near-interface H interstitial in nitrided SiO2/4H-SiC on the polar faces, 1.0 Å into the amorphous SiO2 from interface 2, the C face, (000-1), of 4H-SiC against nitrided SiO2, bonded to 1 O at charge +1, bonded to 1 O at charge -1 by r²SCAN (remark: one site in one model; shallow levels aren't counted; the H stays a proton, with its electrons on the stack's own atoms) -> stable charge with the Fermi level at the VBM of 4H-SiC 1 e, stable charge with the Fermi level at the CBM of 4H-SiC -1 e